Computed values

- a shorted capacitor of tetragonal (P4mm) PbTiO3 (001) between Pt(001) electrodes, 17 cation planes thick, ending in TiO2, fcc Pt strained to fit the film, abrupt single-domain model, with Hf in place of all the outermost cations at its top interface, polarized away from the top interface: LDA on r2SCAN+rVV10 geometries (remark: not checked against measurements; a band edge may be pinned at the Fermi level) shift of the top interface's electron barrier from the stoichiometric interface's -0.21 eV
- SiGe (F-43m) with Tl on 6.25% of the Ge sites (1.5×10²¹ cm⁻³), ordered alloy, periodic array of neutral dopants, at the undoped r2SCAN lattice, no spin-orbit coupling: LAK on r2SCAN geometries (remark: not checked against measurements) dopant scattering potential for holes (rms matrix element times cell volume, between states 0.80 Å⁻¹ apart and 0.36 eV from the band edge) 160 eV Å³
- Pt4 cluster on Ru(0001), most stable isomer lying flat on the surface: r2SCAN+rVV10 shortest Pt-Pt distance within the cluster 2.58 Å, shortest distance to a surface Ru atom 2.51 Å, net Bader charge on the cluster -1.24 e, net Hirshfeld spin moment on the cluster 0.0 μB, adhesion energy against the free cluster frozen in this shape (positive if bound) 14.46 eV
- rutile germanium oxide, Mo at the Ge position, most favourable atomic arrangement for each defect charge: hybrid DFT (HSE06) (remark: not checked against measurements) relaxation volume (charge +2, Fermi level at the valence band top) 6.8 Å³, relaxation volume (charge +2, Fermi level at the conduction band bottom) 23.7 Å³, slope of the formation energy with tensile biaxial strain in the (001) plane (charge +2, Fermi level at the valence band top) -138 meV/%, slope of the formation energy with tensile strain under uniaxial stress along [100] (charge +2, Fermi level at the valence band top) -38 meV/%
- non-crystalline InGaZnO4 formed by cooling at 3 kelvin per picosecond, In atom (bonded to 6 O at 2.09 to 2.40 Å), pristine, quenched model 4: DFT (r2SCAN) (remark: such values missed their lab check, which had only other elements; a learned potential made the glass) quadrupole coupling C_Q of ¹¹⁵In -238 MHz, field-gradient asymmetry η 0.88
- gas-phase dissociative ionization e⁻ + SiCl(OMe) → Si(OMe)⁺ + Cl + 2 e⁻: CCSD(T)//ωB97X-D3(BJ) (remark: not checked against measurements) thermochemical threshold energy at 0 K 10.82 eV
- amorphous MoO3 with 4.1 OH/nm² (model of the native oxide on Mo), reaction O-H* + MoOCl4 → O-MoCl4(OH)*, A = 1.46 nm², P = 10 Pa: transition-state theory on optB88-vdW//r2SCAN+rVV10 (remark: r2SCAN+rVV10 missed its lab check on sticking probabilities; an upper limit; from a constrained structure, not a true saddle; one patch of a glass that a learned potential made; the product can fall back, so it assumes a further step that takes 1 s; with estimated vibrations) log10 of the net rate per site in s⁻¹, ignoring competing reactions (150 °C) -12.8, log10 of the net rate per site in s⁻¹, ignoring competing reactions (250 °C) -13.0, log10 of the net rate per site in s⁻¹, ignoring competing reactions (350 °C) -13.1, log10 of the net rate per site in s⁻¹, ignoring competing reactions (450 °C) -13.2
- first transition state in the aqueous cleavage of the Si-Si bond of Si(OH)2F-SiH3 (a cluster model of silicon) by water, 3 further explicit waters, in pure water, associative path; at this point: Si-O forms and H transfer: B3LYP-D4/C-PCM Si-Si distance (bond to the leaving group) 2.353 Å, magnitude of the imaginary frequency 196 cm-1, Si-O distance (forming bond) 1.840 Å, angle between the forming bond and the bond to the leaving group 93 degrees
- gas-phase reaction Hf(nPr)Cl3 → HfCl3 + nPr: PBE0-D3(BJ) Hf-C distance to the leaving ligand in the reactant 2.162 Å, total Wiberg-Mayer bond order to the leaving ligand 0.91, relaxed force constant of the bond that breaks 215 N/m, Bader charge on the leaving ligand in the reactant -0.46 e, electronic dissociation energy to unrelaxed fragments 356 kJ/mol
- Pca2_1 ZrO2 (010) slab in vacuum (8 cation layers), polar c axis, 2 O replaced with F (2 F per O) on each face of a 27 Å² surface cell: r2SCAN+rVV10 (remark: not checked against measurements) effective coordination number in cation layer 1 (counted from the surface, mean of both faces) 6.6, effective coordination number in cation layer 2 (counted from the surface, mean of both faces) 6.4, effective coordination number in cation layer 3 (counted from the surface, mean of both faces) 6.6, effective coordination number in cation layer 4 (counted from the surface, mean of both faces) 6.7
- a-SiO2 with a surface OH coverage of 4.1 per nm², reaction O-H* + MoF6 → O-MoF5* + HF at a full inhibitor layer of bis(dimethylamino)dimethylsilane (bound by SiMe2(NMe2)2 + H* → SiC4H12N* + C2H7N; 2.1 per nm²), less one molecule per cell,, A = 1.45 nm², P = 10 Pa: transition-state theory on r2SCAN+rVV10 (remark: not checked against measurements; its electronic state is in doubt; one patch of a glass that a learned potential made; the reference layer relaxed to a lower form; the slab has a lower form; with estimated vibrations) log10 of the net rate per site in s⁻¹, ignoring competing reactions (250 °C) -4.0, log10 of the net rate per site in s⁻¹, ignoring competing reactions (400 °C) -3.0, log10 of the net rate per site in s⁻¹, ignoring competing reactions (550 °C) -2.3
- CH3C(O)CHC(CH2)O adsorbed on Rh(111) precovered with 23.5 B per nm², 1.57 nm² cell: RPBE//rev-vdW-DF2 (remark: the same calculation in rev-vdW-DF2 missed its lab check on clean surfaces; the surface itself rearranges; the layer has a lower arrangement that the search missed; the search may have missed a lower arrangement of the layer; the clean surface's cell may differ in width) change in adsorption energy from the clean surface (positive if weaker) -2.23 eV